Relaxed structures from a DFT study of In on Zn's site in MgZnO2 (Pmc21)

They can include metastable forms and reference structures, such as a clean host or a free molecule. Learned potentials proposed many of the starting structures, and made any amorphous part.

A periodic cell (InMg16O32Zn15, charge +1), relaxed in r2SCAN:
64
Lattice="-6.5291 5.614 5.1527 -6.5291 5.614 -5.1527 -6.5291 -5.614 5.1527" pbc="T T T"
Mg -6.56 4.607 -2.586
O -8.185 3.741 -1.978
O -4.899 3.775 -1.992
O -9.81 6.519 -1.964
Mg -9.777 0.939 -0.064
Zn -11.429 3.782 -0.051
Mg -6.534 0.974 0.01
Mg -3.263 0.974 0.009
Zn -8.174 3.741 0.006
Zn -4.899 3.743 -0.002
Mg -13.047 6.576 0.004
Mg -9.808 6.575 0.004
Zn -11.427 9.358 0.007
O -11.428 1.855 0.549
O -8.185 1.856 0.593
O -4.898 1.865 0.594
O -13.048 4.696 0.606
O -9.808 4.695 0.606
O -6.538 4.671 0.611
O -11.427 7.482 0.602
O -13.059 10.323 0.6
Mg -9.767 -1.007 2.566
Mg -6.532 -0.955 2.575
Mg -3.265 -0.956 2.575
Zn -14.76 1.878 2.568
In -11.427 1.867 2.632
Zn -8.094 1.879 2.568
Zn -4.898 1.867 2.577
Mg -6.526 4.632 2.576
Mg -13.089 4.718 2.573
Mg -9.766 4.719 2.573
Zn -14.691 7.486 2.576
Zn -11.428 7.495 2.584
O -4.899 -1.884 3.128
O -16.336 6.522 3.125
O -8.141 -1.873 3.175
O -13.133 0.871 3.218
O -9.721 0.871 3.218
O -6.516 0.906 3.189
O -14.678 3.748 3.164
O -8.177 3.749 3.163
O -4.899 3.741 3.176
O -11.428 3.844 3.185
O -13.063 6.561 3.195
O -9.792 6.562 3.195
Mg -6.549 -4.676 5.088
Zn -8.152 -1.874 5.158
Mg -13.1 0.926 5.214
Mg -9.755 0.925 5.214
Zn -14.694 3.746 5.154
Zn -8.162 3.746 5.153
Zn -11.428 3.805 5.223
O -11.428 1.867 5.635
O -8.14 -3.759 5.746
O -14.711 1.868 5.744
O -8.145 1.869 5.744
O -9.788 -0.944 5.764
O -16.325 4.709 5.753
O -13.074 4.712 5.759
O -9.782 4.712 5.758
Mg -9.8 -0.983 7.729
Zn -14.693 1.872 7.728
Zn -11.427 1.863 7.667
O -13.047 0.909 8.277

A periodic cell (InMg16O32Zn15, charge -1), relaxed in r2SCAN with forces of up to 0.35 eV/Å left:
64
Lattice="-6.5291 5.614 5.1527 -6.5291 5.614 -5.1527 -6.5291 -5.614 5.1527" pbc="T T T"
Mg -9.765 4.703 -2.576
Mg -6.543 4.665 -2.534
O -8.174 3.754 -1.959
O -4.895 3.755 -1.993
O -9.789 6.565 -1.965
O -11.424 1.867 -0.221
Mg -9.753 0.921 -0.125
Zn -11.424 3.794 -0.068
Mg -6.529 0.969 0.024
Mg -3.263 0.97 0.024
Zn -8.186 3.741 0.025
Zn -4.896 3.741 -0.008
Mg -9.792 6.584 -0.003
Zn -11.425 9.376 0.053
O -8.185 1.849 0.601
O -4.896 1.863 0.607
O -6.529 4.623 0.638
O -13.044 4.721 0.63
O -9.804 4.72 0.63
O -11.425 7.48 0.596
O -13.062 10.331 0.631
In -11.425 1.856 2.496
Mg -9.776 -0.949 2.619
Mg -6.555 -0.911 2.578
Zn -14.642 1.839 2.603
Zn -8.209 1.838 2.604
Zn -4.896 1.862 2.591
Mg -16.306 4.573 2.583
Mg -6.543 4.571 2.585
Mg -13.05 4.696 2.614
Mg -9.8 4.695 2.614
Zn -14.648 7.509 2.587
Zn -11.425 7.482 2.583
O -4.895 -1.727 3.078
O -16.204 6.442 3.051
O -8.145 -1.862 3.194
O -6.532 0.95 3.188
O -14.656 3.726 3.175
O -8.194 3.725 3.175
O -4.895 3.738 3.214
O -13.043 6.561 3.215
O -9.808 6.561 3.215
O -11.425 3.881 3.323
O -13.165 0.838 3.401
O -9.688 0.839 3.399
Mg -6.567 -4.693 5.028
Zn -8.133 -1.873 5.178
Mg -6.529 0.971 5.15
Zn -14.688 3.749 5.159
Zn -8.162 3.749 5.159
Zn -11.425 3.748 5.291
Mg -13.07 0.934 5.358
Mg -9.782 0.935 5.355
O -8.135 -3.765 5.753
O -9.791 -0.989 5.789
O -14.728 1.891 5.768
O -8.123 1.891 5.767
O -16.316 4.716 5.783
O -13.097 4.724 5.777
O -9.753 4.725 5.776
O -11.426 1.87 5.88
Zn -14.732 1.894 7.741
Zn -11.425 1.874 7.946
O -13.174 0.827 8.204

A periodic cell (InMg16O32Zn15, atomic moments summing to 0.6 μB), relaxed in r2SCAN with forces of up to 0.14 eV/Å left:
64
Lattice="-6.5291 5.614 5.1527 -6.5291 5.614 -5.1527 -6.5291 -5.614 5.1527" pbc="T T T"
Mg -6.556 4.617 -2.583
Mg -9.789 4.667 -2.572
O -8.181 3.737 -1.981
O -4.898 3.759 -2
O -9.81 6.533 -1.97
Mg -9.776 0.939 -0.058
Mg -6.53 0.967 0.005
Mg -3.266 0.965 0.006
Zn -8.171 3.745 0.003
Zn -4.898 3.747 -0.01
Zn -11.429 3.778 -0.042
Mg -9.803 6.581 -0.006
Zn -11.427 9.362 0.008
O -11.428 1.856 0.505
O -8.176 1.858 0.583
O -4.898 1.867 0.585
O -13.054 4.71 0.601
O -9.801 4.708 0.6
O -6.532 4.668 0.62
O -11.427 7.482 0.595
O -13.062 10.317 0.6
Mg -9.771 -0.996 2.568
Mg -6.537 -0.946 2.581
Zn -14.732 1.876 2.567
In -11.429 1.866 2.617
Zn -8.125 1.877 2.567
Zn -4.899 1.866 2.57
Mg -6.525 4.631 2.58
Mg -13.081 4.708 2.57
Mg -9.775 4.709 2.569
Zn -14.692 7.485 2.576
Zn -11.427 7.48 2.58
O -4.899 -1.864 3.128
O -16.327 6.514 3.131
O -8.145 -1.875 3.171
O -13.148 0.86 3.235
O -9.708 0.86 3.234
O -6.518 0.92 3.181
O -4.898 3.74 3.175
O -14.682 3.754 3.161
O -8.174 3.754 3.161
O -11.428 3.856 3.197
O -13.065 6.556 3.192
O -9.789 6.557 3.193
Mg -6.55 -4.676 5.094
Mg -6.524 0.968 5.146
Zn -8.153 -1.869 5.155
Mg -13.094 0.926 5.215
Mg -9.761 0.925 5.215
Zn -14.685 3.746 5.151
Zn -8.17 3.746 5.15
Zn -11.429 3.787 5.212
O -8.15 -3.757 5.735
O -14.709 1.871 5.747
O -11.428 1.86 5.678
O -8.147 1.871 5.747
O -9.792 -0.946 5.772
O -16.321 4.704 5.751
O -13.074 4.714 5.768
O -9.782 4.712 5.768
Mg -9.801 -0.984 7.732
Zn -14.691 1.871 7.73
Zn -11.427 1.867 7.702
O -13.056 0.9 8.283

A periodic cell (InMg40O80Zn39, charge +1), relaxed in r2SCAN:
160
Lattice="13.0582 0 0 6.5291 5.614 -10.3053 6.5291 11.228 5.1527" pbc="T T T"
Mg 6.5 4.601 -7.736
Mg 9.819 4.602 -7.737
Mg 13.064 4.65 -7.736
Mg 16.315 4.652 -7.735
In 8.162 7.485 -7.669
Zn 11.502 7.5 -7.739
Zn 14.689 7.491 -7.732
Zn 17.881 7.5 -7.738
Mg 9.825 10.343 -7.726
Mg 13.061 10.283 -7.732
Mg 16.317 10.284 -7.731
Mg 19.553 10.342 -7.725
O 6.457 6.488 -7.085
O 9.867 6.487 -7.085
O 13.073 6.521 -7.119
O 16.308 6.523 -7.119
O 11.415 9.368 -7.144
O 14.689 9.37 -7.144
O 17.963 9.369 -7.144
O 21.219 9.459 -7.115
O 13.057 12.149 -7.125
O 16.316 12.15 -7.126
O 19.578 12.185 -7.116
O 22.857 12.185 -7.116
Zn 11.441 3.736 -5.153
Zn 14.692 3.749 -5.166
Mg 13.061 12.196 -5.152
Mg 16.317 12.197 -5.153
Zn 14.685 14.979 -5.167
Zn 17.949 14.981 -5.164
Zn 21.214 14.982 -5.155
Zn 24.478 14.982 -5.163
Zn 4.879 3.733 -5.15
Zn 8.158 3.734 -5.143
Mg 6.485 6.538 -5.085
Mg 9.836 6.537 -5.085
Mg 13.07 6.568 -5.147
Mg 16.31 6.569 -5.146
Zn 8.16 9.412 -5.069
Zn 11.436 9.363 -5.144
Zn 14.687 9.363 -5.149
Zn 17.939 9.364 -5.144
Mg 19.58 12.211 -5.143
Mg 22.857 12.21 -5.143
O 8.161 7.473 -4.656
O 13.062 4.698 -4.552
O 16.319 4.699 -4.55
O 11.443 7.483 -4.56
O 14.689 7.483 -4.561
O 17.936 7.484 -4.56
O 9.806 10.326 -4.551
O 13.059 10.321 -4.553
O 16.317 10.321 -4.553
O 19.571 10.326 -4.552
O 11.434 13.106 -4.562
O 14.689 13.106 -4.56
O 17.945 13.106 -4.562
O 21.219 13.101 -4.562
O 19.579 15.933 -4.554
O 22.851 15.934 -4.553
O 6.521 4.671 -4.538
O 9.798 4.671 -4.539
O 13.059 15.941 -4.544
O 16.313 15.942 -4.546
Zn 4.907 1.869 -2.593
Zn 8.165 1.866 -2.574
Zn 11.427 1.87 -2.593
Zn 14.693 1.865 -2.611
Mg 6.527 4.639 -2.567
Mg 9.796 4.639 -2.567
Mg 13.056 4.658 -2.586
Mg 16.324 4.658 -2.584
Zn 8.16 7.473 -2.607
Zn 11.441 7.49 -2.566
Zn 14.686 7.49 -2.573
Zn 17.937 7.489 -2.566
Mg 9.804 10.272 -2.572
Mg 13.064 10.276 -2.578
Mg 16.317 10.276 -2.578
Mg 19.577 10.272 -2.573
Zn 11.428 13.083 -2.572
Zn 14.695 13.096 -2.57
Zn 17.962 13.083 -2.572
Zn 21.225 13.095 -2.57
O 4.888 3.746 -1.983
O 8.161 3.748 -1.981
O 11.434 3.747 -1.984
O 14.69 3.745 -2.002
O 6.531 6.529 -2.008
O 9.79 6.53 -2.008
O 13.062 6.523 -1.971
O 16.315 6.525 -1.971
O 8.162 9.35 -2.033
O 11.434 9.368 -1.992
O 14.691 9.368 -1.986
O 17.948 9.367 -1.992
O 9.796 12.138 -1.981
O 13.065 12.148 -1.974
O 16.323 12.148 -1.973
O 19.593 12.139 -1.982
O 11.406 14.966 -1.984
O 14.689 14.996 -1.986
O 17.972 14.967 -1.986
O 21.219 14.979 -1.997
Mg 3.289 0.941 -0.058
Mg 13.035 0.939 -0.057
Mg 6.531 0.96 -0.006
Mg 9.793 0.961 -0.006
Zn 8.164 3.746 0.004
Zn 4.897 3.751 0
Zn 11.427 3.75 -0.001
Zn 14.69 3.795 -0.042
Mg 6.529 6.572 -0.022
Mg 9.794 6.572 -0.021
Mg 13.06 6.577 -0.003
Mg 16.322 6.578 -0.002
Zn 8.166 9.349 -0.03
Zn 11.435 9.36 0
Zn 14.696 9.361 0.005
Zn 17.955 9.36 0
Mg 9.795 12.18 -0.012
Mg 13.062 12.181 -0.002
Mg 16.325 12.182 -0.001
Mg 19.592 12.181 -0.013
O 1.633 1.86 0.556
O 4.885 1.861 0.592
O 8.162 1.863 0.589
O 11.44 1.861 0.592
O 3.258 4.696 0.614
O 6.526 4.7 0.597
O 9.799 4.7 0.598
O 13.065 4.696 0.616
O 8.161 7.47 0.569
O 11.423 7.473 0.579
O 14.69 7.475 0.593
O 17.959 7.473 0.58
O 9.79 10.304 0.576
O 13.061 10.311 0.603
O 16.327 10.312 0.603
O 19.598 10.305 0.576
O 11.426 13.081 0.579
O 14.693 13.084 0.589
O 17.961 13.084 0.578
O 21.223 13.092 0.565
Mg 6.535 10.266 2.545
Mg 9.787 10.266 2.546
Zn 4.911 7.503 2.572
Zn 8.155 7.483 2.562
Zn 11.406 7.5 2.57
Zn 14.688 7.51 2.583
Mg 13.055 10.279 2.573
Mg 16.325 10.28 2.574
O 9.793 12.142 3.145
O 19.594 12.141 3.146
O 8.16 9.367 3.153
O 11.417 9.38 3.156
O 14.69 9.387 3.165
O 17.962 9.382 3.158
O 13.058 12.151 3.179
O 16.331 12.152 3.179

A periodic cell (InMg16O32Zn15, charge +1), relaxed in HSE06:
64
Lattice="-6.5291 5.614 5.1527 -6.5291 5.614 -5.1527 -6.5291 -5.614 5.1527" pbc="T T T"
Mg -6.557 4.61 -2.585
O -8.183 3.745 -1.978
O -4.898 3.776 -1.99
O -9.807 6.525 -1.966
Mg -9.775 0.936 -0.061
Zn -11.428 3.786 -0.05
Mg -6.533 0.97 0.008
Mg -3.264 0.97 0.008
Zn -8.175 3.738 0.005
Zn -4.899 3.741 -0.001
Mg -13.048 6.575 0.004
Mg -9.807 6.575 0.004
Zn -11.428 9.356 0.007
O -11.428 1.857 0.554
O -8.184 1.855 0.594
O -4.899 1.864 0.595
O -13.048 4.694 0.605
O -9.807 4.694 0.605
O -6.539 4.669 0.61
O -11.428 7.482 0.604
O -13.06 10.319 0.6
Mg -9.769 -1.004 2.568
Mg -6.532 -0.952 2.574
Mg -3.265 -0.952 2.575
Zn -14.754 1.878 2.567
In -11.428 1.867 2.624
Zn -8.101 1.878 2.567
Zn -4.898 1.868 2.577
Mg -6.527 4.635 2.578
Mg -13.089 4.72 2.573
Mg -9.766 4.72 2.573
Zn -14.692 7.492 2.573
Zn -11.427 7.499 2.585
O -4.898 -1.881 3.131
O -16.333 6.525 3.129
O -8.143 -1.869 3.175
O -13.119 0.879 3.213
O -9.736 0.879 3.213
O -6.519 0.911 3.187
O -14.677 3.747 3.163
O -8.178 3.747 3.163
O -4.899 3.742 3.177
O -11.428 3.831 3.18
O -13.064 6.563 3.191
O -9.791 6.564 3.191
Mg -6.551 -4.678 5.092
Zn -8.152 -1.876 5.157
Mg -13.098 0.924 5.213
Mg -9.757 0.924 5.213
Zn -14.693 3.745 5.152
Zn -8.162 3.745 5.152
Zn -11.428 3.792 5.219
O -11.427 1.861 5.649
O -8.142 -3.759 5.746
O -14.708 1.869 5.744
O -8.147 1.869 5.744
O -9.787 -0.945 5.763
O -16.324 4.705 5.753
O -13.07 4.707 5.755
O -9.785 4.707 5.755
Mg -9.8 -0.979 7.73
Zn -14.692 1.878 7.726
Zn -11.428 1.862 7.677
O -13.051 0.911 8.281

A periodic cell (InMg16O32Zn15, charge -1), relaxed in HSE06:
64
Lattice="-6.5291 5.614 5.1527 -6.5291 5.614 -5.1527 -6.5291 -5.614 5.1527" pbc="T T T"
Mg -9.761 4.704 -2.572
Mg -6.539 4.672 -2.536
O -8.169 3.75 -1.96
O -4.896 3.75 -1.988
O -9.788 6.567 -1.965
O -11.425 1.872 -0.233
Mg -9.759 0.927 -0.112
Zn -11.425 3.792 -0.068
Mg -6.527 0.962 0.022
Mg -3.265 0.961 0.022
Zn -8.189 3.74 0.025
Zn -4.896 3.733 -0.005
Mg -13.055 6.586 0
Mg -9.794 6.587 0
Zn -11.425 9.387 0.048
O -8.176 1.849 0.597
O -4.896 1.856 0.61
O -6.529 4.622 0.637
O -13.046 4.724 0.626
O -9.803 4.724 0.626
O -11.425 7.49 0.596
O -13.069 10.325 0.626
In -11.425 1.846 2.479
Mg -9.782 -0.943 2.617
Mg -6.559 -0.91 2.58
Zn -14.647 1.848 2.599
Zn -8.203 1.849 2.599
Zn -4.896 1.864 2.594
Mg -16.308 4.582 2.586
Mg -6.541 4.582 2.586
Mg -13.049 4.684 2.612
Mg -9.801 4.684 2.612
Zn -14.643 7.503 2.588
Zn -11.425 7.484 2.582
O -4.896 -1.721 3.077
O -16.207 6.45 3.056
O -8.152 -1.863 3.193
O -6.533 0.953 3.188
O -14.663 3.731 3.178
O -8.187 3.731 3.178
O -4.896 3.739 3.21
O -13.036 6.553 3.21
O -9.813 6.553 3.21
O -11.425 3.874 3.328
O -13.172 0.843 3.403
O -9.678 0.844 3.402
Mg -6.561 -4.687 5.041
Zn -8.132 -1.874 5.178
Zn -14.685 3.746 5.16
Zn -8.165 3.747 5.161
Zn -11.425 3.74 5.294
Mg -13.07 0.934 5.358
Mg -9.78 0.934 5.357
O -8.145 -3.765 5.75
O -9.792 -0.991 5.789
O -14.729 1.89 5.772
O -8.121 1.889 5.772
O -16.31 4.71 5.779
O -13.092 4.719 5.779
O -9.758 4.719 5.779
O -11.425 1.864 5.879
Zn -14.736 1.889 7.741
Zn -11.425 1.883 7.943
O -13.171 0.836 8.209

A periodic cell (InMg16O32Zn15, net moment 1 μB), relaxed in HSE06 with forces of up to 0.11 eV/Å left:
64
Lattice="-6.5291 5.614 5.1527 -6.5291 5.614 -5.1527 -6.5291 -5.614 5.1527" pbc="T T T"
Mg -6.555 4.606 -2.586
O -8.184 3.742 -1.978
O -4.899 3.762 -1.99
O -9.812 6.527 -1.971
Mg -9.772 0.936 -0.06
Mg -6.532 0.97 0.005
Mg -3.265 0.97 0.004
Zn -8.176 3.74 0.005
Zn -4.898 3.743 -0.003
Zn -11.427 3.783 -0.046
Mg -13.05 6.585 -0.003
Mg -9.805 6.586 -0.004
Zn -11.427 9.363 0.012
O -11.427 1.857 0.503
O -8.177 1.856 0.588
O -4.898 1.863 0.59
O -13.052 4.71 0.597
O -9.803 4.712 0.599
O -6.537 4.668 0.614
O -11.427 7.484 0.6
O -13.065 10.318 0.598
Mg -9.771 -1.008 2.568
Mg -3.264 -0.951 2.576
Mg -6.534 -0.95 2.574
Zn -14.738 1.874 2.569
In -11.427 1.861 2.606
Zn -8.117 1.874 2.569
Zn -4.899 1.871 2.573
Mg -6.525 4.633 2.579
Mg -13.091 4.714 2.567
Mg -9.764 4.713 2.568
Zn -14.693 7.489 2.576
Zn -11.428 7.49 2.583
O -4.899 -1.865 3.13
O -16.328 6.517 3.131
O -8.142 -1.872 3.174
O -13.149 0.853 3.233
O -9.707 0.854 3.232
O -6.515 0.913 3.183
O -4.899 3.744 3.179
O -14.683 3.75 3.162
O -8.171 3.75 3.162
O -11.428 3.862 3.19
O -13.064 6.558 3.19
O -9.791 6.558 3.189
Mg -6.554 -4.678 5.094
Zn -8.151 -1.874 5.158
Mg -13.093 0.928 5.22
Mg -9.762 0.928 5.219
Zn -14.685 3.745 5.151
Zn -8.171 3.745 5.151
Zn -11.427 3.782 5.211
O -8.149 -3.758 5.741
O -14.708 1.87 5.747
O -11.428 1.86 5.681
O -8.147 1.87 5.747
O -9.789 -0.945 5.768
O -16.319 4.705 5.752
O -13.07 4.713 5.759
O -9.785 4.715 5.761
Mg -9.801 -0.981 7.732
Zn -14.691 1.875 7.729
Zn -11.428 1.868 7.7
O -13.057 0.903 8.284

A periodic cell (InMg16O32Zn15, charge +1), relaxed in DD-RSH-CAM:
64
Lattice="-6.5291 5.614 5.1527 -6.5291 5.614 -5.1527 -6.5291 -5.614 5.1527" pbc="T T T"
Mg -6.555 4.617 -2.584
O -8.18 3.751 -1.984
O -4.898 3.778 -1.994
O -9.806 6.526 -1.963
Mg -9.773 0.929 -0.053
Mg -6.531 0.961 0.005
Mg -3.265 0.961 0.005
Zn -8.173 3.739 0.004
Zn -4.899 3.741 0.001
Zn -11.427 3.786 -0.048
Mg -13.049 6.569 0.004
Mg -9.806 6.569 0.004
Zn -11.428 9.355 0.005
O -11.428 1.852 0.561
O -8.18 1.851 0.589
O -4.899 1.858 0.589
O -13.049 4.694 0.608
O -9.806 4.694 0.608
O -6.538 4.675 0.613
O -11.428 7.476 0.597
O -13.06 10.318 0.605
Mg -9.771 -0.997 2.569
Mg -6.533 -0.946 2.574
Mg -3.264 -0.946 2.574
Zn -14.753 1.878 2.568
In -11.428 1.868 2.621
Zn -8.102 1.878 2.568
Zn -4.898 1.869 2.577
Mg -6.526 4.646 2.576
Mg -13.089 4.72 2.571
Mg -9.766 4.72 2.571
Zn -14.691 7.491 2.574
Zn -11.427 7.496 2.584
O -4.898 -1.872 3.129
O -16.332 6.528 3.141
O -8.146 -1.863 3.169
O -13.111 0.884 3.211
O -9.744 0.884 3.211
O -6.52 0.911 3.19
O -4.899 3.749 3.17
O -14.68 3.753 3.158
O -11.428 3.824 3.175
O -8.175 3.752 3.158
O -13.064 6.558 3.192
O -9.791 6.558 3.192
Mg -6.553 -4.685 5.099
Zn -8.154 -1.875 5.157
Mg -13.096 0.922 5.208
Mg -9.759 0.922 5.208
Zn -14.692 3.744 5.152
Zn -8.163 3.744 5.152
Zn -11.428 3.789 5.218
O -8.146 -3.763 5.742
O -14.705 1.862 5.739
O -11.428 1.856 5.652
O -8.15 1.862 5.739
O -9.788 -0.939 5.766
O -16.324 4.704 5.758
O -13.068 4.705 5.76
O -9.787 4.705 5.76
Mg -9.8 -0.968 7.729
Zn -14.693 1.877 7.726
Zn -11.428 1.862 7.685
O -13.052 0.914 8.294

A periodic cell (InMg16O32Zn15, charge -1), relaxed in DD-RSH-CAM:
64
Lattice="-6.5291 5.614 5.1527 -6.5291 5.614 -5.1527 -6.5291 -5.614 5.1527" pbc="T T T"
Mg -9.763 4.709 -2.57
Mg -6.54 4.676 -2.537
O -8.168 3.753 -1.966
O -4.896 3.757 -1.988
O -9.791 6.564 -1.956
O -11.424 1.867 -0.266
Mg -9.768 0.929 -0.112
Zn -11.425 3.782 -0.08
Mg -6.528 0.952 0.019
Mg -3.264 0.952 0.019
Zn -8.186 3.738 0.024
Zn -4.896 3.731 0.001
Mg -13.055 6.579 0.004
Mg -9.795 6.579 0.005
Zn -11.425 9.387 0.041
O -8.173 1.844 0.591
O -4.896 1.848 0.605
O -6.53 4.626 0.644
O -13.046 4.721 0.626
O -9.804 4.72 0.626
O -11.425 7.487 0.594
O -13.066 10.327 0.626
In -11.425 1.851 2.517
Mg -9.781 -0.937 2.615
Mg -6.557 -0.905 2.582
Zn -14.656 1.849 2.6
Zn -8.194 1.85 2.6
Zn -4.896 1.864 2.593
Mg -16.305 4.595 2.586
Mg -6.545 4.596 2.587
Mg -13.046 4.687 2.611
Mg -9.804 4.687 2.611
Zn -14.643 7.498 2.587
Zn -11.425 7.486 2.584
O -4.896 -1.718 3.065
O -16.205 6.452 3.062
O -8.152 -1.861 3.187
O -6.53 0.95 3.196
O -14.663 3.736 3.177
O -8.187 3.737 3.177
O -4.896 3.745 3.199
O -13.035 6.551 3.212
O -9.815 6.551 3.212
O -11.425 3.882 3.34
O -13.171 0.844 3.402
O -9.679 0.844 3.401
Mg -6.552 -4.684 5.04
Zn -8.134 -1.876 5.177
Zn -14.688 3.748 5.164
Zn -8.161 3.748 5.164
Mg -13.074 0.928 5.349
Mg -9.775 0.928 5.349
Zn -11.425 3.749 5.308
O -8.147 -3.77 5.744
O -9.791 -0.988 5.796
O -14.73 1.884 5.77
O -8.12 1.884 5.77
O -16.313 4.712 5.778
O -13.095 4.72 5.788
O -9.755 4.719 5.788
O -11.425 1.856 5.865
Zn -14.736 1.884 7.74
Zn -11.425 1.878 7.945
O -13.174 0.838 8.215

A periodic cell (InMg16O32Zn15, net moment 1 μB), relaxed in DD-RSH-CAM with forces of up to 0.21 eV/Å left:
64
Lattice="-6.5291 5.614 5.1527 -6.5291 5.614 -5.1527 -6.5291 -5.614 5.1527" pbc="T T T"
Mg -6.552 4.619 -2.581
O -8.181 3.745 -1.986
O -4.898 3.758 -1.998
O -9.81 6.533 -1.967
Mg -9.766 0.924 -0.053
Mg -6.528 0.957 0.002
Mg -3.268 0.956 0.002
Zn -8.173 3.743 0.004
Zn -4.898 3.745 -0.005
Zn -11.427 3.786 -0.043
Mg -13.053 6.574 -0.003
Mg -9.801 6.573 -0.003
Zn -11.427 9.364 0.006
O -11.426 1.849 0.501
O -8.17 1.852 0.581
O -4.898 1.861 0.583
O -13.053 4.707 0.604
O -9.801 4.707 0.605
O -6.535 4.673 0.616
O -11.427 7.479 0.587
O -13.064 10.311 0.606
Mg -9.773 -0.997 2.571
Mg -6.534 -0.94 2.575
Mg -3.262 -0.939 2.575
Zn -14.737 1.875 2.569
In -11.435 1.86 2.602
Zn -8.115 1.876 2.569
Zn -4.898 1.871 2.572
Mg -6.525 4.648 2.576
Mg -13.089 4.715 2.569
Mg -9.766 4.716 2.57
Zn -14.692 7.487 2.573
Zn -11.427 7.484 2.576
O -4.898 -1.855 3.13
O -16.325 6.521 3.144
O -8.144 -1.868 3.167
O -13.136 0.866 3.228
O -9.715 0.864 3.229
O -6.516 0.918 3.186
O -14.687 3.758 3.157
O -8.167 3.758 3.157
O -4.898 3.751 3.167
O -11.427 3.853 3.189
O -13.064 6.556 3.19
O -9.791 6.556 3.19
Mg -6.559 -4.69 5.101
Zn -14.684 3.744 5.149
Zn -8.17 3.745 5.15
Zn -8.151 -1.872 5.157
Mg -13.086 0.925 5.211
Mg -9.768 0.924 5.213
Zn -11.428 3.774 5.211
O -8.155 -3.762 5.734
O -14.704 1.863 5.741
O -11.427 1.853 5.695
O -8.15 1.863 5.74
O -9.79 -0.942 5.768
O -16.318 4.697 5.758
O -13.067 4.709 5.765
O -9.788 4.709 5.764
Mg -9.8 -0.967 7.727
Zn -14.691 1.873 7.726
Zn -11.427 1.868 7.712
O -13.058 0.908 8.297
